Calculated properties

| Compound | Space group | Functional | Interband ε2 at 3 eV | Interband ε2 at 5 eV |
|---|---|---|---|---|
| Sn2AuPtBa | P4/nmm | DFT (r2SCAN) | 6.5 | 7.1 |